Calculated properties

r2SCAN+rVV10 run on an antiparallel bilayer of CdCl2 on ZrSe2 sliding from AbC AcB to AbC BaC stacking, sites lettered from the bottom, anions in capitals, strained to a common lattice (remark: not checked against measurements) finished: cell parameter a = 3.798 Å, ZrSe2 layer strain (biaxial) = 0.19 %, CdCl2 layer strain (biaxial) = -0.37 %, change in the vacuum-to-vacuum electric potential difference, top minus bottom = -13.9 mV, switchable 2D polarization (half the absolute change in out-of-plane dipole moment per unit area) = 0.062 pC/m, work of separation of the AbC AcB stacked bilayer = 13.74 meV Å⁻²
DFT-LDA run on a bilayer of GaSe-type Ga2SSe (Se-Ga-Ga-S from the bottom) on HfS2 sliding from AbC AbbA to AbC BccB stacking, sites lettered from the bottom, anions in capitals, strained to a common lattice (remark: not checked against measurements) finished: cell parameter a = 3.593 Å, change in the vacuum-to-vacuum electric potential difference, top minus bottom = -37.2 mV, switchable 2D polarization (half the absolute change in out-of-plane dipole moment per unit area) = 0.165 pC/m, per-cell sliding energy barrier out of AbC AbbA stacking = 22.18 meV per unit cell, ΔE_slide/A out of AbC AbbA stacking = 1.984 meV Å⁻², E_barrier for interlayer sliding out of AbC BccB stacking = 5.35 meV per unit cell
optB86b-vdW run on 6-layer WS2 stacked AbA BcB AbA CaC BcB CaC from bottom to top, sites lettered from the bottom, anions in capitals (remark: not checked against measurements) finished: a (fixed at the monolayer value) = 3.168 Å, electrostatic potential jump from the vacuum below to the vacuum above = 58.0 mV, 2D electric polarization along the upward surface normal = 0.514 pC/m
r2SCAN+rVV10 run on 6-layer stack of BN in Ab Ca Ab Ca Ab Bc stacking, sites lettered from the bottom, anions in capitals finished: a (fixed at the monolayer value) = 2.498 Å, electrostatic potential jump from the vacuum below to the vacuum above = 123.9 mV, 2D electric polarization along the upward surface normal = 1.097 pC/m
r2SCAN+rVV10 run on a bilayer of H-MoSTe (Te-Mo-S from the bottom) on H-MoSTe (S-Mo-Te from the bottom) sliding from AbA BaB to AbA CbC stacking, sites lettered from the bottom, anions in capitals (remark: not checked against measurements) finished: a (fixed at the monolayer value) = 3.350 Å, magnitude of the electrostatic potential step across a lone H-MoSTe layer on this lattice = 1.521 V, areal interlayer binding energy with AbA BaB stacking order = 22.79 meV Å⁻², E_barrier for sliding from AbA BaB = 41.10 meV per unit cell, energy barrier per unit area for sliding out of AbA BaB stacking = 4.230 meV Å⁻², sliding barrier height (initial stacking AbA CbC) = 0.41 meV per unit cell
rev-vdW-DF2 run on a 4-layer stack of GaS in AbbA CaaC BccB CbbC stacking, sites lettered from the bottom, anions in capitals (remark: not checked against measurements) finished: a (fixed at the monolayer value) = 3.600 Å, electrostatic potential jump from the vacuum below to the vacuum above = 32.9 mV, 2D electric polarization along the upward surface normal = 0.291 pC/m
rev-vdW-DF2 run on bilayer of WSiGeN4 (N-Si-N-W-N-Ge-N from the bottom) on WSi2N4 sliding from AbBcBbA BaAcAaB to AbBcBbA CbBaBbC stacking, sites lettered from the bottom, anions in capitals, strained to a common lattice (remark: not checked against measurements) finished: cell parameter a = 2.933 Å, change in the vacuum-to-vacuum electric potential difference, top minus bottom = -0.6 mV, switchable 2D polarization (half the absolute change in out-of-plane dipole moment per unit area) = 0.002 pC/m, peak interlayer shear stress (out of AbBcBbA BaAcAaB stacking) = 1208 MPa
rev-vdW-DF2 run on parallel bilayer of H-WTe2 on GaS sliding from AbbA BcB to AbbA CaC stacking, sites lettered from the bottom, anions in capitals, strained to a common lattice (remark: not checked against measurements) finished: cell parameter a = 3.565 Å, change in the vacuum-to-vacuum electric potential difference, top minus bottom = 67.1 mV, switchable 2D polarization (half the absolute change in out-of-plane dipole moment per unit area) = 0.297 pC/m
rev-vdW-DF2 run on bilayer of HfSSe (S-Hf-Se from the bottom) sliding from AbC AcB to AbC BaC stacking, sites lettered from the bottom, anions in capitals (remark: not checked against measurements) finished: a (fixed at the monolayer value) = 3.675 Å, change in the vacuum-to-vacuum electric potential difference, top minus bottom = -108.8 mV, switchable 2D polarization (half the absolute change in out-of-plane dipole moment per unit area) = 0.482 pC/m
optB86b-vdW run on bilayer of MoSiGeN4 (N-Si-N-Mo-N-Ge-N from the bottom) on MoSi2N4 sliding from AbBcBbA BcCaCcB to AbBcBbA CaAbAaC stacking, sites lettered from the bottom, anions in capitals, strained to a common lattice (remark: not checked against measurements) finished: cell parameter a = 2.927 Å, change in the vacuum-to-vacuum electric potential difference, top minus bottom = -303.5 mV, switchable 2D polarization (half the absolute change in out-of-plane dipole moment per unit area) = 1.344 pC/m, peak interlayer shear stress (out of AbBcBbA BcCaCcB stacking) = 494 MPa
DFT (PBEsol) run on single-layer AlInSSe2 with the α-In2Se3 structure, layer sequence Se–Al–S–In–Se from the bottom, relaxed from a polar start, fourfold metal below and sixfold above (remark: not checked against measurements) finished: cell parameter a = 3.864 Å, thickness t between the top and bottom planes of atoms = 6.25 Å, out-of-plane offset of the central anion from the metals' mean height, positive upward = 0.279 Å, 2D electric polarization along the upward surface normal = -13.07 pC/m, change in electrostatic potential from the vacuum below to the vacuum above = -1.476 V
DFT-LDA run on bilayer of GaSe-type GaInS2 (S-Ga-In-S from the bottom) on SnSe2 sliding from AbC AccA to AbC BaaB stacking, sites lettered from the bottom, anions in capitals, strained to a common lattice (remark: not checked against measurements) finished: cell parameter a = 3.712 Å, change in the vacuum-to-vacuum electric potential difference, top minus bottom = -74.0 mV, switchable 2D polarization (half the absolute change in out-of-plane dipole moment per unit area) = 0.328 pC/m, energy barrier to sliding out of AbC AccA stacking = 16.39 meV per unit cell, sliding energy barrier per unit area out of AbC AccA stacking = 1.374 meV Å⁻², sliding barrier per unit cell out of AbC BaaB stacking = 14.18 meV per unit cell
r2SCAN+rVV10 run on 6-layer WSe2 stacked AbA BcB AbA CaC BcB CaC from bottom to top, sites lettered from the bottom, anions in capitals finished: a (fixed at the monolayer value) = 3.303 Å, electrostatic potential jump from the vacuum below to the vacuum above = 51.0 mV, 2D electric polarization along the upward surface normal = 0.452 pC/m
DFT-LDA run on bilayer of H-WSTe (S-W-Te from the bottom) sliding from AbA BcB to AbA CaC stacking, sites lettered from the bottom, anions in capitals (remark: not checked against measurements) finished: a (fixed at the monolayer value) = 3.300 Å
rev-vdW-DF2 run on In2Te3 bilayer of the α-In2Se3 type, fourfold faces on the outside, going from AbBcA BaCcB to AbBcA CbAaC stacking by sliding, sites lettered from the bottom, anions in capitals (remark: not checked against measurements; a layer's own planes slip at some shifts, so it may keep its form only by symmetry) finished: a (fixed at the monolayer value) = 4.347 Å, change in the vacuum-to-vacuum electric potential difference, top minus bottom = -129.6 mV, switchable 2D polarization (half the absolute change in out-of-plane dipole moment per unit area) = 0.574 pC/m
rev-vdW-DF2 run on two α-In2Se3-type In2S3 layers, the upper one fourfold side down and the lower one fourfold side up, sliding from AcBbA BcCaB to AcBbA CaAbC stacking, at +4% biaxial strain, sites lettered from the bottom, anions in capitals (remark: not checked against measurements) finished: a (constrained to the lattice constant of an identically strained monolayer) = 4.046 Å, change in the vacuum-to-vacuum electric potential difference, top minus bottom = -116.8 mV, switchable 2D polarization (half the absolute change in out-of-plane dipole moment per unit area) = 0.517 pC/m, interlayer shear strength = 427 MPa, C11 (2D, monolayer) = 58.8 N/m, C12 (2D, monolayer) = 21.2 N/m